{"formula": "S substituting for Al at the Σ5 (310)[001] symmetric tilt grain boundary in CsCl-type NiAl", "case": "substituting for Al 0.2 Å from the boundary plane, one solute atom per 0.78 nm²", "xc": "r2SCAN", "remark": "not checked against measurements; the solute relaxes over 1 Å off that site", "impurity segregation energy with respect to a substitutional lattice site in bulk NiAl (negative if bound) [eV]": -1.19}